Calculated properties

| Compound | Space group | Case | Functional | Remark | Formation energy [eV] |
|---|---|---|---|---|---|
| monoclinic intermetallic Ti3NbCo8 | Cm | neutral Co vacancy (site 1 of 4), 36-site supercell, all Δμ = 0 relative to the elemental phases | r²SCAN | - | 1.64 |
| triclinic intermetallic Rh2Ga5 | P-1 | neutral Rh on the Ga site (12-fold site), supercell size: 28 atoms, chemical potential limit: Ga-rich | HSE06 | doubtful: it includes the strain energy of another functional's geometry | 2.45 |
| monoclinic Ti4Nb3N7 (titanium niobium nitride) | C2/m | neutral N vacancy (site 2 of 4), 42-site supercell, all Δμ = 0 relative to the elemental phases | PBEsol | - | 2.32 |
| orthorhombic CsRbC2 (cesium rubidium carbide) | Pnma | neutral Cs vacancy, 32-site supercell, all Δμ = 0 relative to the elemental phases | r²SCAN+D3(BJ)-ATM | doubtful: it includes the strain energy of another functional's geometry | 3.17 |
| Nb8Pd | I4/mmm | neutral H interstitial, 27-atom cell, Pd-rich | PBEsol | - | -0.37 |
| HfSnO4 | P-421m | neutral O vacancy (next to 1 Hf and 2 Sn), 24-atom cell, from the pure elements | HSE06 | doubtful: it includes the strain energy of another functional's geometry | 4.66 |
| triclinic Zr3Ge (zirconium germanide) | P1 | neutral Zr vacancy (4-fold site), supercell size: 32 atoms, chemical potential limit: Zr-rich | AM05 | doubtful: it includes the strain energy of another functional's geometry | 3.34 |
| trigonal intermetallic TaNb2Fe8Al | P3m1 | neutral Al on the Fe site (site 4 of 4), 36-site supercell, all Δμ = 0 relative to the elemental phases | PET-OMat-S (machine-learned potential) | - | -0.30 |
| ZrRh2Cu | P4/mmm | neutral Zr vacancy, 32-atom cell, from the pure elements | PBEsol | - | 5.38 |
| tetragonal intermetallic BaMgGa3 | I-4m2 | neutral Ba on the Mg site, 25-site supercell, all Δμ = 0 relative to the elemental phases | r²SCAN | - | 1.66 |
| trigonal AlB2As3 | P3m1 | neutral As on the Al site, 54-site supercell, all Δμ = 0 relative to the elemental phases | PBEsol | - | 1.65 |
| cubic intermetallic HfPtNiZn | F-43m | neutral Pt vacancy, 32-site supercell, all Δμ = 0 relative to the elemental phases | PBEsol | - | 2.12 |